{"formula": "Mg₄HgSTe₄", "sg": "R3m", "xc": "HSE06", "CBM effective mass [mₑ]": 0.15}
{"formula": "AlInTeS₂", "sg": "Cm", "xc": "r2SCAN+D3(BJ)", "remark": "doubtful", "CBM effective mass [mₑ]": 0.24}
{"formula": "Ca₃BSbO₃", "sg": "P6₃/mmc", "xc": "SCAN+rVV10", "CBM effective mass [mₑ]": 0.69}
{"formula": "In₄PAs₂Sb", "sg": "P4̄2m", "xc": "HSE06", "remark": "doubtful: the gap is so narrow that the bands may be inverted", "CBM effective mass [mₑ]": 0.02}
{"formula": "InYSe₃", "sg": "Pnma", "xc": "r²SCAN", "CBM effective mass [mₑ]": 0.38}
{"formula": "SeAsPO₆F₂", "sg": "P3", "xc": "r2SCAN+D3(BJ)", "CBM effective mass [mₑ]": 1.35}
{"formula": "AuRbF₆", "sg": "R3̄", "xc": "vdW-DF-C09", "remark": "doubtful", "CBM effective mass [mₑ]": 5.60}
{"formula": "HgCdBeTe₃", "sg": "Cm", "xc": "r²SCAN", "CBM effective mass [mₑ]": 0.10}
{"formula": "Bi₃LuO₄Br₄", "sg": "I4mm", "xc": "PBEsol", "CBM effective mass [mₑ]": 0.28}
{"formula": "Ba₂Au₂Na₂Te₃Se", "sg": "P1", "xc": "PBEsol", "CBM effective mass [mₑ]": 0.46}
{"formula": "MgCa₂Te₃", "sg": "P3̄m1", "xc": "PBEsol", "CBM effective mass [mₑ]": 0.37}
{"formula": "LiCsSe", "sg": "P4/nmm", "xc": "PBEsol", "remark": "doubtful", "CBM effective mass [mₑ]": 0.61}